First-principles data

formula & space group & method & result \\
\hline
C$_{14}$H$_{13}$IN$_{2}$O$_{3}$ & P$\bar{1}$ & r2SCAN+rVV10 & closest C–I contact distance 2.10 Å \\
CuNb$_{2}$Pd$_{3}$ & P4/mmm & DFT-r2SCAN & ε′(633 nm) -11; ε″(633 nm) 23 \\
C14 Mg$_{2}$Tm & - & DFT-r2SCAN & σ$_{abs}$/V for a small spherical nanoparticle in water at λ = 400–700 nm 23 μm²/μm³; σ$_{abs}$/V for a small spherical nanoparticle in water at λ = 700–1350 nm 4.9 μm²/μm³ \\
ThPd5Cu2 & I4/mmm & DFT-r2SCAN & closest Pd–Cu contact distance 2.59 Å; distance between nearest palladium atoms 2.92 Å; closest Th–Pd contact distance 2.92 Å \\